{"compound": "NbCo4Ag", "space_group": "F-43m, #216", "system": "neutral H in an interstitial position, relative to the pure elements, supercell of 24 atoms", "method": "SevenNet-l3i5 (machine-learned potential)", "formation energy [eV]": -0.02}
{"compound": "AgCu2I4", "space_group": "P-42m, #111", "system": "neutral Cu vacancy defect, relative to the pure elements, supercell of 28 atoms", "method": "PBEsol", "formation energy [eV]": 0.75}
{"compound": "Ca4LuB3O10", "space_group": "Cm, #8", "system": "neutral B vacancy defect (site 2 of 2), relative to the pure elements, supercell of 36 atoms", "method": "HSE06", "formation energy [eV]": 9.48}
{"compound": "Zr2Ti2NbN5", "space_group": "R3m, #160", "system": "neutral Nb antisite on the Zr site (site 1 of 2), relative to the pure elements, supercell of 40 atoms", "method": "PET-OMAD-S (machine-learned potential)", "formation energy [eV]": 1.36}
{"compound": "ZrCu4Zn", "space_group": "F-43m, #216", "system": "neutral Zn vacancy defect, relative to the pure elements, supercell of 24 atoms", "method": "MACE-MPA-0 (machine-learned potential)", "formation energy [eV]": 1.79}
{"compound": "ordered In0.25Ga0.25Al0.5N", "space_group": "Amm2, #38", "system": "neutral In vacancy defect, relative to the pure elements, supercell of 32 atoms", "method": "PET-OMat-S+D3(BJ) (machine-learned potential)", "formation energy [eV]": 5.90}
{"compound": "ordered In0.2Ga0.6Al0.2N", "space_group": "Imm2, #44", "system": "neutral Al vacancy defect, relative to the pure elements, supercell of 50 atoms", "method": "SevenNet-l3i5+D3(BJ) (machine-learned potential)", "formation energy [eV]": 8.85}
{"compound": "BaNi2Ga2", "space_group": "I4/mmm, #139", "system": "neutral Ni vacancy defect, relative to the pure elements, supercell of 25 atoms", "method": "PET-OMat-S (machine-learned potential)", "formation energy [eV]": 0.18}
{"compound": "CaPt3B", "space_group": "P-6m2, #187", "system": "neutral N in an interstitial position, relative to the pure elements, supercell of 30 atoms", "method": "SevenNet-0 (machine-learned potential)", "formation energy [eV]": 1.37}
{"compound": "WSn3S5Se3", "space_group": "Cm", "system": "neutral W-on-Sn antisite (next to 5 S and 1 Se), 24-atom cell, from the pure elements", "method": "rev-vdW-DF2", "remark": "doubtful: it includes the strain energy of another functional's geometry", "formation energy [eV]": -0.85}
{"compound": "SrAu3Ag2", "space_group": "P6/mmm, #191", "system": "neutral Ag antisite on the Au site, relative to the pure elements, supercell of 36 atoms", "method": "MACE-MPA-0 (machine-learned potential)", "formation energy [eV]": 0.29}
{"compound": "Pd5BiAs", "space_group": "P4/mmm, #123", "system": "neutral As antisite on the Bi site, relative to the pure elements, supercell of 28 atoms", "method": "PBEsol", "formation energy [eV]": 0.28}
{"compound": "La8AsP3Te4", "space_group": "R-3m, #166", "system": "neutral La vacancy defect (next to 3 P and 3 Te), relative to the pure elements, supercell of 32 atoms", "method": "PBEsol", "formation energy [eV]": 3.86}
{"compound": "Nb12PtSn3", "space_group": "Pmmm, #47", "system": "neutral Nb vacancy defect (site 1 of 5), relative to the pure elements, supercell of 32 atoms", "method": "r2SCAN", "formation energy [eV]": 2.35}
{"compound": "TaCo2Ni", "space_group": "P4/mmm, #123", "system": "neutral Ta vacancy defect, relative to the pure elements, supercell of 32 atoms", "method": "BEEF-vdW", "remark": "doubtful: it includes the strain energy of another functional's geometry", "formation energy [eV]": 3.31}
{"compound": "SrTe2", "space_group": "Pnma, #62", "system": "neutral Sr vacancy defect, Sr-rich limit, 24-atom supercell", "method": "PBEsol", "formation energy [eV]": 4.80}
{"compound": "BaSrMn2O5", "space_group": "P4/mmm, #123", "system": "neutral O vacancy defect (site 1 of 2), relative to the pure elements, supercell of 36 atoms", "method": "PBEsol", "remark": "not the ground state", "formation energy [eV]": 3.42}
{"compound": "Ti7Co6", "space_group": "R-3m", "system": "neutral O interstitial, 52-atom cell, Co-rich", "method": "PBEsol", "formation energy [eV]": -2.61}
{"compound": "Ca2Ir2GeSi", "space_group": "P4mm", "system": "neutral Ge vacancy, 24-atom cell, from the pure elements", "method": "PBEsol", "formation energy [eV]": 2.87}
{"compound": "RuNi2Al3", "space_group": "P-3m1, #164", "system": "neutral Al vacancy defect (next to 5 Ni and 3 Ru), relative to the pure elements, supercell of 36 atoms", "method": "optB88-vdW", "remark": "doubtful: it includes the strain energy of another functional's geometry", "formation energy [eV]": 2.22}
{"compound": "MgSc6Cu5", "space_group": "Cmmm, #65", "system": "neutral Cu vacancy defect (site 3 of 3), relative to the pure elements, supercell of 36 atoms", "method": "PBEsol", "formation energy [eV]": 1.17}
{"compound": "Ca2Cr3O8", "space_group": "C2/m, #12", "system": "neutral O vacancy defect (site 2 of 3), relative to the pure elements, supercell of 26 atoms", "method": "PBEsol", "formation energy [eV]": 3.71}
{"compound": "RuPt6Pd", "space_group": "P4/mmm, #123", "system": "neutral Pt vacancy defect (next to 2 Pd, 8 Pt and 2 Ru), relative to the pure elements, supercell of 32 atoms", "method": "r2SCAN-L", "remark": "doubtful: it includes the strain energy of another functional's geometry", "formation energy [eV]": 0.75}
{"compound": "ordered Hf0.4Zr0.4Ti0.2S2", "space_group": "Cm, #8", "system": "neutral Ti antisite on the Zr site (site 2 of 2), relative to the pure elements, supercell of 30 atoms", "method": "OFR2", "remark": "doubtful: it includes the strain energy of another functional's geometry", "formation energy [eV]": 0.86}